Calculated properties

r²SCAN with a full core hole gives an O atom (neighbours Zn at 1.86 Å (which has 4 O), In at 2.08 Å (6 O), In at 2.08 Å (6 O)) in amorphous InGaZnO4 generated with a cooling rate of 270 K/ps (melt-quench model no. 2, without defects, 1 eV smearing, energy calibration from the experimental ZnO peak position) (remark: not checked against measurements; a learned potential made the glass) a maximum cross-section σ_max of the 1st of 2 O K-edge absorption peaks of 0.98 Mb and an absolute height of the 2nd of 2 peaks in the oxygen K-edge absorption spectrum of 0.76 Mb.